GAM predicts that a neutral sulfur vacancy defect (VS) (next to 1 Al, 2 Cd and 1 Cu) in AlCdCuS₃ (Cm) (36-atom supercell, elemental reference states) (remark: doubtful: it includes the strain energy of another functional's geometry) has an energy of formation of 1.98 eV.
HSE06 predicts that a neutral lanthanum vacancy defect (VLa) (next to 7 Sn) in Sn₃AlLa₄ (Pmm2) (32-atom supercell, elemental reference states) (remark: doubtful: it includes the strain energy of another functional's geometry) has an energy of formation of 3.08 eV.
HSE06 predicts that a neutral Zr vacancy (site 1 of 3) in Zr5CN4 (Immm) (30-atom cell, from the pure elements) (remark: doubtful: it includes the strain energy of another functional's geometry) has an energy of formation of 3.17 eV.
PBEsol gives a neutral nitrogen vacancy defect (VN) in CoLiCs₂C₆N₆ (Fm3̄m) (32-atom supercell, elemental reference states) an energy of formation of 4.94 eV.
r2SCAN predicts that a neutral nitrogen interstitial defect (Nᵢ) in IrRuLa₂P₂O₂ (P4̄m2) (32-atom supercell, elemental reference states) has an energy of formation of 0.27 eV.
SevenNet-l3i5 (machine-learned potential) gives a neutral Ag vacancy (6-fold site) in CsAgCl3 (I4/mmm) (40-atom cell, from the pure elements) an energy of formation of 1.47 eV.
HSE06 predicts that a neutral antimony vacancy defect (VSb) (site 5 of 7) in Ga₆InSb₇ (P1) (28-atom supercell, elemental reference states) (remark: doubtful: it includes the strain energy of another functional's geometry) has an energy of formation of 3.62 eV.
r2SCAN predicts that a neutral tin vacancy defect (VSn) in Sn₂RbCsO₃ (R3̄m) (28-atom supercell, elemental reference states) has an energy of formation of 4.52 eV.
PET-OMAD-S (machine-learned potential) predicts that a neutral xenon interstitial defect (Xeᵢ) in AlPtZr (P6̄2c) (36-atom supercell, elemental reference states) has an energy of formation of 10.00 eV.
PBEsol predicts that neutral interstitial chromium (Crᵢ) in OsCrTlO₆ (P312) (27-atom supercell, elemental reference states) has an energy of formation of -2.53 eV.
SevenNet-l3i5 (machine-learned potential) gives a neutral H interstitial in CdZn7SeTe7 (Pm) (32-atom cell, from the pure elements) an energy of formation of 0.91 eV.
r2SCAN gives a neutral Te vacancy (site 3 of 3) in Zn6S2SeTe3 (Cm) (36-atom cell, from the pure elements) an energy of formation of 2.87 eV.
LAK gives a neutral palladium vacancy defect (VPd) (site 1 of 4) in Pd₉ZrSb₂ (P4/mmm) (24-atom supercell, elemental reference states) (remark: doubtful: it includes the strain energy of another functional's geometry) an energy of formation of 1.48 eV.
PBEsol gives neutral interstitial gallium (Gaᵢ) in ordered In₀.₅Ga₀.₂₅Al₀.₂₅Te (I4̄2m) (32-atom supercell, elemental reference states) an energy of formation of 0.62 eV.
r2SCAN predicts that a neutral Pt-on-Ag antisite in PtAgBi6 (R-3) (32-atom cell, from the pure elements) has an energy of formation of -1.17 eV.
HSE06 gives a neutral hydrogen interstitial defect (Hᵢ) in InSeS (P2₁/c) (24-atom supercell, elemental reference states) (remark: doubtful: it includes the strain energy of another functional's geometry) an energy of formation of 0.88 eV.
vdW-DF2 predicts that a neutral nickel vacancy defect (VNi) (4-fold site) in Ni₃Pt₂B₂ (C2/m) (35-atom supercell, elemental reference states) (remark: doubtful: it includes the strain energy of another functional's geometry) has an energy of formation of -0.46 eV.
r²SCAN+rVV10 predicts that a neutral chromium vacancy defect (VCr) in chromium triiodide (P3̄1m) (24-atom supercell, Cr-rich conditions) has an energy of formation of 4.26 eV.
HSE06 predicts that a neutral zinc vacancy defect (VZn) (site 1 of 7) in Zn₇S₅SeTe (R3m) (42-atom supercell, elemental reference states) (remark: doubtful: it includes the strain energy of another functional's geometry) has an energy of formation of 4.20 eV.
LDA predicts that a neutral Tl vacancy in TlZnCl3 (C2/m) (30-atom cell, from the pure elements) (remark: doubtful: it includes the strain energy of another functional's geometry) has an energy of formation of 2.65 eV.
PBEsol gives a neutral aluminum vacancy defect (VAl) (next to 3 Al, 12 Fe and 1 Nb) in Al₃Fe₈Nb (P3m1) (36-atom supercell, elemental reference states) an energy of formation of 3.34 eV.
PBEsol predicts that a neutral Pt vacancy (site 1 of 4) in Ta2Pt9Ag (P4/mmm) (24-atom cell, from the pure elements) has an energy of formation of 1.58 eV.
r2SCAN predicts that neutral interstitial zinc (Znᵢ) in Zn₃Ir₂Ti₃ (P6̄2m) (24-atom supercell, elemental reference states) has an energy of formation of -0.39 eV.
PET-MAD-S 1.6 (machine-learned potential) gives a neutral barium vacancy defect (VBa) in Bi₂Mg₂Ba (I4/mmm) (45-atom supercell, elemental reference states) an energy of formation of 3.34 eV.
r²SCAN+SOC gives a neutral scandium vacancy defect (VSc) in CuPdSc₂ (P4/mmm) (32-atom supercell, elemental reference states) an energy of formation of 2.36 eV.
r2SCAN gives a neutral hafnium vacancy defect (VHf) (next to 2 C and 4 N) in ordered Hf₁.₅Zr₀.₅CN (C2/m) (32-atom supercell, elemental reference states) an energy of formation of 4.27 eV.
MACE-MPA-0 (machine-learned potential) gives a neutral S interstitial in Rb2CoNi2S4 (Fmmm) (36-atom cell, from the pure elements) an energy of formation of 0.74 eV.
MS-PBEl predicts that a neutral magnesium vacancy defect (VMg) in Pd₃ScMg₂ (P4/mmm) (48-atom supercell, elemental reference states) (remark: doubtful: it includes the strain energy of another functional's geometry) has an energy of formation of 2.38 eV.
r²SCAN+D3(BJ) predicts that a neutral oxygen vacancy defect (VO) (next to 3 Sc and 3 Zn) in Zn₂Sc₂O₅ (P3̄m1) (36-atom supercell, elemental reference states) has an energy of formation of 5.59 eV.
rev-vdW-DF2 gives a neutral bismuth vacancy defect (VBi) (site 2 of 2) in SnGeBi₂Te₅ (R3m) (36-atom supercell, elemental reference states) (remark: doubtful: it includes the strain energy of another functional's geometry) an energy of formation of 1.58 eV.
PBEsol predicts that a neutral bismuth vacancy defect (VBi) in Bi₃Ca₅ (P6₃/mcm) (32-atom supercell, Ca-rich conditions) has an energy of formation of 0.60 eV.
MACE-MPA-0 (machine-learned potential) gives a neutral Ga vacancy in CuInGa4O8 (F-43m) (28-atom cell, from the pure elements) an energy of formation of 4.62 eV.